Computed values

LAK on r²SCAN geometries predicts that an O atom (bonded to 1 Ga and 2 Zn; 3.33 Å from the defect) at an O vacancy holding one H (charge +1; as H on metal; the missing O was bonded to 1 Ga and 2 Zn; nearest metals Ga at 1.7 Å, Zn at 1.9 Å, Zn at 2.1 Å, Ga at 3.2 Å and Zn at 3.2 Å) in amorphous oxide of Ga and Zn in the atomic ratio 1:5 (remark: such values missed their lab check; a learned potential made the glass) has a ¹⁷O quadrupole coupling constant (C_Q) of 4.39 MHz. r²SCAN + T-matrix and Boltzmann transport predicts that Er on In's site in bixbyite In2O3 [Ia-3] (C2-symmetric In site, charge +2, no free-carrier scattering, 1e20 defects/cm³) (remark: this method missed its lab check on dopants that give free carriers; the defect's scattering is probably a little low) has a k_L (T = 300 K, boundary scattering length 20 nm) of 3.25 W/m·K, a k_L (T = 300 K, boundary scattering length 100 nm) of 5.13 W/m·K and a k_L (T = 300 K, boundary scattering length 1000 nm) of 8.49 W/m·K. rev-vdW-DF2 predicts that H transfer from adsorbed CH3CH2I to the surface, leaving adsorbed CH3CHI, on Rh(111) already bearing 1.9 MeCp ligands per square nanometer (lateral cell area: 1.57 nm²) (remark: this method missed its lab check on clean surfaces' barriers; only an estimate, as no saddle converged; the clean surface's cell may differ in width; the clean surface's value is doubtful; further bonds break past the saddle; the top lies below the separated reactants or products) has a ΔΔE_TS (covered − clean, each vs. gas phase) of 0.22 eV. r²SCAN ΔSCF on r²SCAN+rVV10 geometries gives a C atom (bonded to 2 O and C, and to W of the surface) of intact adsorbed CF3COOH on W(110) (clean surface) (adsorbate coverage of 0.88 per nm²) (remark: its lab check passed, but had no case like this) a BE(C 1s) relative to the Fermi edge with single-line experimental calibration of 286.84 eV. r2SCAN predicts that Sb diffusion via vacancies in tetragonal Ru2Al3 [I4/mmm] (starting from an Sb_Ru–V_Ru pair, whose minimum-energy arrangement puts Sb on the Al sublattice) (remark: this method missed its lab check; an upper bound) has a Q at fixed vacancy concentration of 3.03 eV. r2SCAN gives Hf on Si's site near the interface of SiO2 on Si0.75Ge0.25(001) strained to Si (d = 1.4 Å from interface 1 into a-SiO2, local coordination 4 × O) (remark: one site in one model; shallow levels aren't counted) a charge state stable throughout the band gap of Si0.75Ge0.25 of 0.00 e. HSE06 on r²SCAN+rVV10 geometries gives Zn-Mo codoped zincblende GaN with 25% and 8.33% of the cations replaced, respectively (zero pressure, one Ga32Zn12Mo4N48 SQS) (remark: not checked against measurements; an electronic state is unsure; a structure has almost no gap, so the k-mesh may be too coarse) an energy relative to the wurtzite phase of -31.1 meV per formula unit. HSE06 predicts that the N interstitial (N_i) in cubic ordered ZnSe0.25S0.75 [P-43m] (ordered alloy, chemical potentials referenced to the elemental phases) (remark: a lower state may be missing; not checked against measurements) has a formation energy (E_F = E_g/2) of 3.66 eV, a favored charge state for the Fermi level at the gap center of 0.00 e, an E_form at the VBM (q = +1) of 2.71 eV, an E_form at the VBM (q = 0) of 3.66 eV and an E_form at the VBM (q = -1) of 5.74 eV. r²SCAN on HSE06 geometries gives Ca on Si's site in 4H-SiC [P63mc] (4H polytype, charge 0, spin 1, on the quasi-cubic site of Si, about Cs symmetry) (remark: such values missed their lab check; not corrected for spin contamination; D's sign means little) a ZFS parameter D (spin-spin only) of -1884 MHz and an absolute value of the rhombic ZFS parameter E (spin-spin part) of 558 MHz. PBE0-D3(BJ)//ωB97X-D3(BJ) predicts that the gas-phase ion-pair formation e⁻ + Nb(tBu)F4 → Nb(tBu)F3⁺ + F⁻ + e⁻ (remark: not checked against measurements) has a thermochemical threshold E_th(0 K) of 8.89 eV. PBEsol on HSE06 geometries gives Al on Si's site next to interstitial H in ZrSiO4 [I41/amd] (charge -1, spin 1/2, about C1 symmetry, nucleus: Si with 4 O at 1.62 to 1.63 Å, 2.98 Å from the atom with the most spin) (remark: this charge is never the stable one) a spin density integrated over the atom's Voronoi cell of 0.001 electrons. r²SCAN+rVV10 gives the etch step (*GeH)(*Si)2SiH + H(g) → (*GeH)(*Si)SiH2 + *Si• (H• breaking the Si-Si back bond) on H/Si0.5Ge0.5(100)-(2×1) at a coverage of one H on each dimer atom (at a site with one Si that starts bonded to H at 1.49, Si at 2.35, Si at 2.36 and Ge at 2.46 Å, whose 2.36 Å bond breaks, 1.22 nm² cell) (remark: one random arrangement of the alloy) a new Si-H bond length in the product of 1.50 Å. LDA gives cation-deficient wurtzite ZnO with 4.17% of cation sites vacant to compensate Sc on 8.33% of cation sites (fully relaxed, one Zn42Sc4O48 SQS, uniform switching through the layered hexagonal (P6_3/mmc) structure) (remark: not checked against measurements) a transition-state energy for polarization switching, relative to the initial polar state of 65.8 meV per formula unit and an E_reversed − E_initial (dopants fixed in place) of -4.2 meV per formula unit. harmonic transition-state theory on r²SCAN+rVV10//rev-vdW-DF2 predicts that O transfer from adsorbed HCOOH to the surface, leaving adsorbed CHOH, on Ir(111) already bearing 1.9 MeCp ligands per square nanometer (lateral cell area: 1.61 nm²) (remark: the same calculation in rev-vdW-DF2 missed its lab check on clean surfaces' barriers; any barrier to entering the layer is left out) has a decadic logarithm of the reactive sticking coefficient at 300 °C in the absence of blocking by the layer of -4.0. r2SCAN gives an O self-interstitial (O_i) in rutile SnO2 (net spin moment: 1 μB for charge +1, 0 μB for charge 0) (remark: one charge would lose its carrier to a band; from an extrapolated curve; such barriers missed their lab check, and real ones can be far lower) a Marcus barrier for conduction-band electron capture by the +1 charge state of 0.04 eV, a classical hole capture barrier at charge 0 from the configuration coordinate diagram of 0.33 eV and a ΔE_b for h⁺ capture (Marcus), initial charge state 0 of 0.34 eV. r²SCAN+rVV10 gives AlN in the zinc blende structure with As on 8.33% of anion sites (fully relaxed Al48N44As4 supercell) (remark: not checked against measurements) an a-axis lattice parameter of 4.463 Å. harmonic transition-state theory on RPBE//rev-vdW-DF2 predicts that the reaction Al(N(CH3)2)3Cl* → Al(N(CH3)2)3* + Cl* on Al-terminated NiAl(100) (remark: DFT didn't follow the whole path) has a log10 k_fwd (s⁻¹) at 200 °C of 10.3, a log10 k_fwd (s⁻¹) at 300 °C of 10.8, a log10 k_fwd (s⁻¹) at 400 °C of 11.2 and a log10 of the reverse rate constant in s⁻¹ at 300 °C, per site at unit coverages of 3.2. transition-state theory on r²SCAN+rVV10 gives the etch step (*O)Si(OH)3 + H2O(g) + H2O(g) → *OH + H2O(g) + Si(OH)4(g) (H2O breaking the last Si-O back bond, with a second H2O as the proton's relay; once the site has reacted with 2 H2O) on α-quartz SiO2(10-10) with a vicinal silanol density of 7.6 nm⁻² (1.31 nm² slab model) (remark: this method missed its lab check on barriers; a higher saddle may lie on the way; other bonds change too; the products lie above the transition state) a log10 of the rate constant in s⁻¹ for reaction from the adsorbed state at 25 °C of -13.4, a log10 of the rate constant in s⁻¹ for reaction from the adsorbed state at 250 °C of -2.7 and a log10 of the rate constant in s⁻¹ for reaction from the adsorbed state at 600 °C of 2.9. TASK predicts that interstitial O near the interface of SiO2 on 4H-SiC(1-100) (0.1 Å into the amorphous SiO2 from interface 2, bonded to 3 Si at charge +2, bonded to 2 Si at charge -2) (remark: one site in one model; includes a wider rearrangement of the stack; the defect moves or rebonds away from this site; its depth differs with its charge; the same calculation in HSE06 missed its lab check) has a disproportionation energy U_eff for 2 D^q → D^(q+1) + D^(q−1), q = +1 of 0.82 eV. r2SCAN gives a Sb-on-Be substitution (Sb_Be) in wurtzite BeO [P6_3mc] (charge state +3) (remark: its structure depends on the supercell's size) an off-center displacement of Sb of 0.21 Å. a mean-field microkinetic model on rev-vdW-DF2 (worse than guessing on published processes) gives thermal ALD TiSi2 from Ti(CH3)Cl3 + SiCl4 + H2 (in that order) on Si/Ti-terminated C54-TiSi2(131), a < b < c convention (doses: 10 Pa for 2 s then 100 Pa for 10 s then 100 Pa for 10 s, with 5 s purges) (remark: this model missed its lab check; growth from the precursor alone may be false; the model has no sink for the precursor's carbon, so any that stays limits growth; saturation is unsure, as dense layers rebuild the surface; no growth of TiSi2, with solid TiC favoured; that may be false, as this functional puts deposition too far uphill; the outcome rests on a by-product's vapour pressure, which is very unsure) a net Si GPC at 200 °C of 0.00 atoms/nm² and a net Ti GPC at 200 °C of 0.00 atoms/nm². r²SCAN-D4/SMD//B3LYP-D4 predicts that the aqueous cleavage of the Si-C bond of Si(OH)-CH2 at a corner of the cage Si4(CH2)6, whose other corners bear H (a cluster model of SiC) by acid hydrolysis with H3O⁺ (3 further explicit waters, etchant at 1 mol/L, dissociative path) (remark: this method missed its lab check; probably too high, as the hydronium must stay beside the bond) has an activation free energy at 25 °C (largest rise from the reactants or any earlier minimum) of 145.3 kJ mol⁻¹ and a log10 of the pseudo-first-order Eyring rate constant per bond in s⁻¹ at 25 °C and 1 mol/L etchant of -12.7. HSE06 on r²SCAN+rVV10 geometries gives antipolar orthorhombic (Pbca) HfO2 with Se on 1.56% of the anion sites (stress-free, Hf32O63Se cell) (remark: not checked against measurements) a theoretical energy gap (counting any defect levels) of 4.4 eV. transition-state theory on HSE06-D3(BJ)//r²SCAN+rVV10 predicts that the etch step (*Ge)SiH2F + HF(g) + H2O(g) → *GeH + H2O(g) + SiH2F2(g) (HF breaking the last Si-Ge back bond, with H2O as the proton's relay) on H-terminated Ge(111) (one H per surface Ge atom) (1.25 nm² slab model) (remark: r2SCAN+rVV10 missed its lab check on barriers) has a log10 of the rate constant in s⁻¹ for reaction from the adsorbed state at 25 °C of -2.6, a log10 of the rate constant in s⁻¹ for reaction from the adsorbed state at 250 °C of 2.7 and a log10 of the rate constant in s⁻¹ for reaction from the adsorbed state at 600 °C of 5.5. r2SCAN predicts that substitutional Hf on the W site in amorphous W2C (avg. over sites) (remark: not checked against measurements; a learned potential made the glass; sites were chosen for an easy hop of the host's atom) has a binding energy with an adjacent tungsten vacancy, positive when binding is favorable of 0.18 eV, an activation barrier for a jump into an adjacent vacant W site of 0.43 eV and an E_a(vacancy hop) − E_a(W self-hop), from barrier difference minus vacancy binding of -0.75 eV. r²SCAN+rVV10 gives polar orthorhombic (Pca21) HfO2 with Y on 6.25% of the cation sites and compensating vacancies on 1.56% of the O sites, with the dopants filling adjacent cation planes in turn, normal to the polar phase's b axis (stress-free, Hf30Y2O63 cell, single domain, axis 1 the long one and 3 along the polarization as counted from fluorite) (remark: not checked against measurements) a piezoelectric modulus d33 of -2.6 pm/V, a piezoelectric modulus d31 of -2.3 pm/V, a piezoelectric modulus d32 of -2.2 pm/V, a piezoelectric modulus d15 of -2.6 pm/V, a piezoelectric modulus d24 of 6.3 pm/V and an effective d33,f of a film clamped by its substrate, along c of -3.99 pm/V. r²SCAN+rVV10 predicts that the Ru/o-Hf0.5Zr0.5O2/Ru stack in short circuit ((111)-oriented Pca2_1 film, (0001)-oriented metal) (film of 6 cation layers, cation-ordered alloy, lattice-matched hcp Ru, sharp interfaces and one domain, cubic fluorite as the P = 0 reference, first metal plane of the top electrode made of Al, P down, away from the top interface) (remark: not checked against measurements) has a ΔΦ_Bn at the top interface vs. the unmodified interface of -0.63 eV. DD-RSH-CAM predicts that a Sn-on-P substitution (Sn_P) in cubic ordered In0.25Al0.75P [P-43m] (alloy with ordered site occupancies) (remark: this method missed its lab check) has a charge-state transition level (+1/0) referenced to the VBM of 0.66 eV, a charge-state transition level (+1/0) under the CBM of 1.89 eV, a charge-state transition level (0/-1) referenced to the VBM of 1.19 eV and a charge-state transition level (0/-1) under the CBM of 1.36 eV. PBEsol on HSE06 geometries predicts that the Zn-H pair (Zn_Al–H_i) in α-Al2O3 (charge +2, spin 1, about C1 symmetry, nucleus: Zn with 3 O at 1.86 to 1.89 Å, part of the defect, 3.12 Å from the atom with the most spin) has a ⁶⁷Zn electric quadrupole coupling e²qQ/h of 44.9 MHz and a spin density integrated over the atom's Voronoi cell of 0.004 electrons. DD-RSH-CAM gives interstitial Pt in Al4Sb3As [P-43m] (an ordered alloy) (remark: a lower state may be missing; a charge may not be stable; this method missed its lab check) a q_max (stable charge states) of 1 e and a q_min (lowest stable charge state) of 0.00 e. HSE06 predicts that the Fe-O pair (Fe_Ga–O_N) in GaN (charge +1, spin 5/2, about Cs symmetry, nucleus: Fe with 3 N at 1.94 Å and 1 O at 2.03 Å, part of the defect and with the most spin) has a spin density integrated over the atom's Voronoi cell of 4.147 electrons, a PAW-sphere s spin population of the atom of 0.021 electrons, a spin-up minus spin-down p occupation in the atom's PAW sphere of 0.086 electrons and an integrated d spin density inside the atomic PAW sphere of 3.950 electrons. r2SCAN gives an O atom (bonded to 3 In and 1 Zn; 3.60 Å from the defect) at an O vacancy (charge +2; the missing O was bonded to 2 In, 1 Ga and 1 Zn; nearest metals In at 2.1 Å, Zn at 2.3 Å, Ga at 2.5 Å, In at 2.7 Å and In at 3.4 Å) in amorphous In-Ga-Zn oxide (In:Ga:Zn = 4:2:3) (remark: not checked against measurements; a learned potential made the glass; without the cell's charged background, about 0.2 eV higher per unit of positive charge; with the core hole its sign may differ) an initial-state O 1s core-level binding energy shift relative to the O average in the defect-free film of 0.56 eV and an initial-state oxygen 1s core-electron binding energy minus that of the same atom without the defect of 0.14 eV.